DFT results

formula & space group & case & functional & remark & result \\
\hline
uptake of dissolved CH4N2S by the aqueous [Cu(H2O)4]⁺ cation to form [Cu(CH4N2S)(H2O)3]⁺ with loss of one H2O & - & ligand, in any protonation state: thiourea & PBE0-D3(BJ)/SMD//B3LYP-D4 with no outer waters & the same calculation in ωB97M-V/SMD missed its lab check; the method's mean absolute error on like measurements is 8.8 log units & log K for binding at 25 °C 9.1 \\
gas-phase dissociative electron attachment e⁻ + c-C4H7F → C4H6F⁻ (SMILES F[C]1CCC1) + H & - & parent molecule: fluorocyclobutane & B2GP-PLYP-D3(BJ)//ωB97X-D3(BJ) & not checked against measurements & thermochemical threshold at 0 K 3.86 eV \\
a 5-layer stack of WS2 in AbA CaC AcA CaC AcA stacking & - & sites lettered from the bottom, anions in capitals & rev-vdW-DF2 & not checked against measurements & lattice constant a (taken from the isolated layer and kept fixed) 3.170 Å; interlayer binding energy per interface 22.79 meV/Å^2; potential step (top vacuum minus bottom vacuum) 61.1 mV; vertical electric polarisation P_2D (upwards taken as positive) 0.541 pC/m \\
oxygen vacancy near the a-Al2O3/β-Ga2O3(-201) interface & - & 5.0 Å into the amorphous Al2O3 from interface 1, total charge +1, reaction: H in the O vacancy → the vacancy + H on a nearby anion & HISS & one path at one site in one model; not checked against measurements & reverse energy barrier 0.73 eV \\
NiAl & Pm-3m & Cr on Ni's site & r2SCAN meta-GGA & - & relaxation volume in a 216-site supercell 5.7 Å³; nearest defect atom–Al distance 2.56 Å; net atomic charge of the Cr defect atom from Bader analysis -0.34 e; μ_Cr of the defect atom (local, > 0 if aligned with the cell moment) 2.92 μB \\
indium zinc oxide (amorphous, 1 In per 5 Zn) & - & In atom (neighbours O at 2.08, 2.09, 2.13, 2.14 and 2.18 Å; nearest metal Zn at 2.85 Å; 5.18 Å from the defect) at an O vacancy holding one H (charge 0; as H on metal; the missing O was bonded to 2 In and 1 Zn; nearest metals In at 2.3 Å, Zn at 2.5 Å, Zn at 2.6 Å, In at 2.7 Å and In at 2.8 Å) & HSE06 on r2SCAN geometries & not checked against measurements; a learned potential made the glass; the structure isn't a minimum in HSE06; this method's Ga and In couplings were 30 to 70% too small in two measured radicals; the isotropic part lacks core polarization; this form is never the stable one in HSE06 & ¹¹⁵In Fermi contact hyperfine coupling 74.8 MHz; principal hyperfine parameter Aii of ¹¹⁵In (smallest in magnitude) 70.4 MHz; middle eigenvalue of the In-115 hyperfine matrix (ordered by magnitude) 70.8 MHz; principal ¹¹⁵In hyperfine coupling constant of greatest magnitude 83.4 MHz \\
B4 ZnO & - & N in an interstitial position (N_i), M_tot = 0 μ_B at q = +3, M_tot = 1 μ_B at q = +2 & HSE06 hybrid DFT & the same atoms are lower as another defect; one charge is never the lowest (negative U); such energies were too low in their lab check & vertical photoluminescence energy for electron capture at charge +3 0.32 eV; vertical photoionization energy for hole emission from charge state +3 2.22 eV \\
tetragonal Zr2Si & I4/mcm, no. 140 & jump of one host Zr atom into a neighboring Zr vacancy, migration path of 2.96 Å, initial-to-final site vector (-0.32, -0.32, 0) in crystal coordinates & RPBE + a wind-force scattering model & the same calculation in r2SCAN missed its lab check; not relaxed in its magnetic state; its sign is often wrong in transition metals & K (= Z*w·ρ, j ∥ jump direction, negative along the electron flow) 269 μΩ cm \\
the Σ3 (22-1)/(001)[1-10] asymmetric tilt grain boundary in rock-salt ZrN & - & - & LAK + Landauer transport & the same calculation in r2SCAN missed its lab check on pure metals' clean boundaries; a lower structure may exist & specific resistance (resistance × area) 2.14 fΩ m²; ⟨R⟩ for electrons impinging from the (22-1) grain 71.5 %; ⟨R⟩ for electrons impinging from the (001) grain 68.9 %; Landauer G/A 0.3282 ×10¹⁵ S/m² \\
homogeneous gas-phase protolytic reaction between WOF4 and N2H4 producing WO(NH2NH)F3 and HF & - & - & PBE0-D3(BJ)//ωB97X-D3(BJ) & the same calculation in ωB97M-V missed its lab check on activation energies; the saddle lies below the separated products & enthalpy of activation at 298 K (singlet pathway, from separated reactants) -2.8 kJ mol⁻¹ \\
clean (-111)-oriented monoclinic HfO2 surface & - & F atom (bonded to Hf of the surface; F-surface Hf 1.96 Å) of reacted NF3 (split into NO (with O from the slab, with no bond to the surface) and 3 × F (on Hf)), areal coverage of 0.76 per square nanometer & PBEsol ΔSCF on r2SCAN+rVV10 geometries & not checked against measurements; other products may be lower & F 1s binding energy minus that of F bonded to N in gaseous NF3 -5.52 eV \\
indium zinc oxide (amorphous, 1 In per 3 Zn) & - & In atom (with a share of the trapped electrons; neighbours O at 2.11, 2.14 and 2.15 Å; nearest metal Zn at 2.59 Å; 2.41 Å from the defect) at interstitial H (charge -1; as a hydroxyl; nearest metals In at 2.4 Å, Zn at 2.5 Å, Zn at 2.6 Å, Zn at 2.8 Å and Zn at 2.9 Å) & HSE06 on r2SCAN geometries & such values missed their lab check, which had only other elements; a learned potential made the glass; it may ionize in a larger cell; metals trap two of the electrons, and in HSE06 such forms are almost never as stable as charge +1; includes a lasting rearrangement of the glass & indium-115 quadrupolar coupling C_Q -381 MHz; EFG tensor asymmetry 0.05 \\
pseudomorphic Al film on the bare cubic TaN(100) surface & - & - & DFT (PBEsol) & the same calculation in r2SCAN+rVV10 missed its lab check on wetting; depends on the slab's thickness, as the crystal is unstable; a soft, vacancy-free slab, unlike the real crystal; the slab's layers can slide, which moves energies by 0.2 eV & energy change per atom on transferring metal from its unstrained bulk to monolayer 1 (negative when it wets) 0.08 eV; Δγ = (EML/sub − E_sub − N E_bulk)/A 0.13 J/m^2; binding energy per atom of the first monolayer relative to free atoms (positive = bound) 3.73 eV \\
reaction 3 Mo(C6H6)2(g) + SiH3CH3(g) → Mo3Si(s) + 37/6 C6H6(g) + 5/2 H2(g) & - & - & RPBE//rev-vdW-DF2 & this method missed its lab check, putting depositions too far uphill & ZPE-uncorrected reaction energy (electronic energies only) -5.96 eV; reaction Gibbs energy at 200 °C with all gaseous species at partial pressures of 1 bar -9.24 eV; reaction Gibbs energy at 300 °C with all gaseous species at partial pressures of 1 bar -9.88 eV; reaction Gibbs energy at 400 °C with all gaseous species at partial pressures of 1 bar -10.52 eV \\
nitrogen substituting for oxygen in amorphous indium gallium oxide with In:Ga = 2:1 & - & O site, d(O–In) = 2.14, 2.16, 2.20, 2.38 Å in the pristine structure & HSE06 (relaxed in HSE06) & a learned potential made the glass; not checked against measurements, and a related check on crystals missed; one site in one model & donor ionization energy (+/0) 0.29 eV; acceptor level (0/-) below Ec 1.01 eV; transition level (+/-) above Ev 1.85 eV; donor level (+/0) above Ev 2.21 eV; acceptor ionization energy (0/-) 1.49 eV \\
clean Mo(110) vs. amorphous SiO2 with 4.1 OH/nm² & - & initial uptake of GaCl3 after the inhibitor aniline (100 Pa; a full layer wherever it stays), precursor partial pressure 10 Pa & transition-state theory on r2SCAN+rVV10 (no better than guessing on published processes) & this method missed its lab check on sticking probabilities; first steps on ideal surfaces, not a film's selectivity; one patch of a glass that a learned potential made; the slab has a lower form; this approach missed its lab check on selectivity; uptake on Mo(110) is rough & lg of the substrate-to-substrate uptake rate ratio, Mo(110) divided by SiO2, T = 150 °C 0.0 \\